Computed values

At the r2SCAN level, a (01-12)-oriented surface of trigonal ZnSr3Sb2O9 in #164 shows a surface energy of 1.02 J/m2.
According to r²SCAN+rVV10, a (2 1 1)-oriented surface of cubic SnBaO3 has a surface energy of 1.65 J/m2.
At the r²SCAN+U level, a (0 0 1)-oriented surface of triclinic BiNiO5As in #2 shows a surface energy of 0.70 J/m2.
At the r2SCAN level, a (10-12)-oriented surface of trigonal ZnMg2As2 in #156 shows a surface energy of 0.62 J/m2.
At the r2SCAN level, a (1 1 1)-oriented surface of full-Heusler BiAuSr2 shows a surface energy of 0.49 J/m2.
At the r2SCAN level, a (1 0 3)-oriented surface of orthorhombic Ti2HfC3 in #71 shows a surface energy of 1.77 J/m2.
According to r2SCAN, the (001) surface of CuCrRhSe4 in Imma has a surface energy of 0.68 J/m2.
According to r²SCAN+rVV10, a (0 1 0)-oriented surface of orthorhombic RaSbO2I in #63 has a surface energy of 0.40 J/m2.
At the r2SCAN level, a (2 1 0)-oriented surface of cubic Zn2V3N in #213 shows a surface energy of 2.70 J/m2.
At the r2SCAN level, the (001) surface of Cs2P3 in Fmmm shows a surface energy of 0.24 J/m2.
At the r²SCAN+rVV10 level, a (1 1 0)-oriented surface of tetragonal Al2GeTe in #122 shows a surface energy of 0.79 J/m2.
According to r2SCAN, the (10-10) surface of FeCo4Al in P3m1 has a surface energy of 2.55 J/m2.
At the r²SCAN+U+rVV10 level, the (110) surface of Sr2Ag2O5 in Pna21 shows a surface energy of 0.88 J/m2.
According to r2SCAN, a (1 1 1)-oriented surface of tetragonal GaPt2LaSi in #129 has a surface energy of 1.25 J/m2.
According to r2SCAN, the (001) surface of YPtCu in Pnma has a surface energy of 1.48 J/m2.
According to r2SCAN, a (0001)-oriented surface of hexagonal Co3YGeB in #191 has a surface energy of 1.89 J/m2.